Relaxed structures from a DFT study of the ligand transfer Cl* + Zn(C2H5)2 → C2H5* + ZnCl(C2H5), which hands C2H5 to a top Co atom (originally bonded to 5 Cl) on CoCl2(10-14)

They can include metastable forms and reference structures, such as a clean host or a free molecule. Learned potentials proposed many of the starting structures, and made any amorphous part.

A slab (C4Cl48Co24H10Zn, net moment 72 μB), relaxed in r2SCAN+rVV10 with the first 18 atoms held:
87
Lattice="12.6963 0 0 4.9352 11.6979 0 0 0 25" pbc="T T F"
Cl 12.586 0.162 6.004
Cl 2.826 2.115 6
Cl 5.766 4.064 6.002
Cl 8.706 6.013 6.003
Cl 11.646 7.96 6.004
Cl 14.584 9.909 6.005
Cl 7.898 0.851 6.411
Cl 10.836 2.801 6.411
Cl 13.774 4.753 6.413
Cl 4.016 6.702 6.414
Cl 6.955 8.65 6.414
Cl 9.894 10.598 6.411
Co 10.335 0.365 6.519
Co 13.272 2.317 6.518
Co 3.514 4.268 6.518
Co 6.454 6.216 6.52
Co 9.395 8.165 6.52
Co 12.332 10.114 6.519
Co 7.796 1.005 8.821
Co 10.732 2.956 8.82
Co 13.667 4.923 8.825
Co 3.906 6.865 8.841
Co 6.841 8.813 8.824
Co 9.794 10.754 8.819
Cl 10.197 0.57 8.857
Cl 5.413 1.409 8.867
Cl 13.136 2.533 8.852
Cl 8.348 3.358 8.868
Cl 3.372 4.485 8.856
Cl 11.284 5.31 8.873
Cl 6.307 6.431 8.857
Cl 14.228 7.276 8.908
Cl 9.25 8.375 8.853
Cl 4.452 9.211 8.902
Cl 12.2 10.321 8.857
Cl 7.411 11.159 8.866
Cl 0.036 0 11.277
Cl 7.729 1.103 11.262
Co 5.353 1.506 11.309
Cl 2.957 1.947 11.289
Cl 10.663 3.047 11.262
Co 8.28 3.45 11.31
Cl 5.88 3.89 11.294
Cl 13.601 5.001 11.271
Co 11.215 5.391 11.316
Cl 8.807 5.829 11.296
Cl 3.848 6.954 11.302
Cl 11.738 7.768 11.294
Cl 6.794 8.905 11.265
Cl 9.737 10.853 11.261
Co 7.362 11.255 11.308
Co 14.152 7.363 11.361
Co 4.401 9.318 11.35
Cl 14.718 9.702 11.506
Co 12.614 0.219 13.603
Co 2.829 2.154 13.627
Co 5.75 4.091 13.633
Co 8.673 6.025 13.635
Co 11.59 7.967 13.621
Cl 5.257 1.66 13.728
Cl 8.173 3.592 13.73
Cl 11.085 5.519 13.734
Cl 7.29 11.427 13.726
Cl 13.964 7.406 13.79
Cl 4.445 9.502 13.773
Cl 10.337 0.494 13.95
Co 14.688 9.786 14.039
Cl 12.228 10.17 14.012
Cl 13.282 2.354 14.174
Cl 3.506 4.302 14.164
Cl 6.431 6.238 14.171
Cl 9.358 8.174 14.174
H 15.26 8.787 15.675
H 7.256 1.546 15.859
Zn 13.7 11.29 15.907
H 9.575 2.53 16.286
C 14.872 9.647 16.254
H 16.736 10.77 16.419
C 7.91 1.162 16.646
H 14.137 9.16 16.91
C 8.9 2.24 17.094
C 16.03 10.239 17.061
H 8.385 3.148 17.427
H 7.256 0.868 17.473
H 16.591 9.464 17.59
H 15.677 10.953 17.809
H 9.521 1.901 17.927

A slab (C4Cl48Co24H10Zn, net moment 72 μB), relaxed in r2SCAN+rVV10 with the first 18 atoms held:
87
Lattice="12.6963 0 0 4.9352 11.6979 0 0 0 25" pbc="T T F"
Cl 12.586 0.162 6.004
Cl 2.826 2.115 6
Cl 5.766 4.064 6.002
Cl 8.706 6.013 6.003
Cl 11.646 7.96 6.004
Cl 14.584 9.909 6.005
Cl 7.898 0.851 6.411
Cl 10.836 2.801 6.411
Cl 13.774 4.753 6.413
Cl 4.016 6.702 6.414
Cl 6.955 8.65 6.414
Cl 9.894 10.598 6.411
Co 10.335 0.365 6.519
Co 13.272 2.317 6.518
Co 3.514 4.268 6.518
Co 6.454 6.216 6.52
Co 9.395 8.165 6.52
Co 12.332 10.114 6.519
Co 7.8 1.001 8.819
Co 10.733 2.961 8.823
Co 13.665 4.918 8.845
Co 3.896 6.866 8.836
Co 6.851 8.81 8.813
Co 9.797 10.757 8.811
Cl 10.203 0.574 8.857
Cl 5.417 1.415 8.865
Cl 13.132 2.53 8.858
Cl 8.349 3.356 8.859
Cl 3.365 4.48 8.856
Cl 11.289 5.313 8.901
Cl 6.305 6.427 8.851
Cl 14.211 7.265 8.928
Cl 9.265 8.374 8.85
Cl 4.462 9.21 8.906
Cl 12.203 10.319 8.857
Cl 7.409 11.167 8.86
Cl 6.838 8.896 11.23
Cl 9.751 10.859 11.238
Cl 7.732 1.106 11.268
Co 5.347 1.512 11.302
Cl 2.94 1.936 11.32
Cl 10.653 3.039 11.272
Co 8.264 3.463 11.289
Cl 5.857 3.89 11.275
Cl 13.6 4.997 11.308
Cl 8.798 5.828 11.277
Cl 3.849 6.936 11.285
Co 7.38 11.247 11.295
Co 11.209 5.399 11.351
Co 14.163 7.367 11.394
Co 4.445 9.279 11.361
Cl 14.741 9.743 11.399
Cl 4.982 11.683 11.37
Cl 11.764 7.744 11.462
H 10.712 0.32 13.624
Co 5.667 4.085 13.611
Co 8.608 6.019 13.612
Cl 5.266 1.666 13.728
Co 2.797 2.077 13.666
Cl 8.127 3.616 13.699
Cl 4.571 9.345 13.728
Co 14.36 9.924 13.735
Cl 7.408 11.346 13.723
Co 4.974 11.648 13.728
Cl 11.02 5.448 13.77
Cl 14.104 7.539 13.827
Co 11.662 7.785 13.921
Cl 9.243 8.208 13.995
Cl 12.023 10.204 13.965
Cl 3.417 4.241 14.169
Cl 6.364 6.214 14.162
Cl 13.237 2.119 14.301
C 15.255 11.527 14.551
H 8.562 1.083 14.739
H 16.075 11.176 15.198
C 9.453 0.82 15.311
H 9.978 1.751 15.548
Zn 10.533 9.662 15.99
H 4.751 0.293 16.266
H 9.118 0.378 16.252
Cl 11.701 7.786 16.32
H 8.403 10.821 16.517
C 9.44 11.054 16.773
C 9.609 11.189 18.287
H 10.635 11.442 18.562
H 4.029 0.278 18.691
H 9.354 10.265 18.808
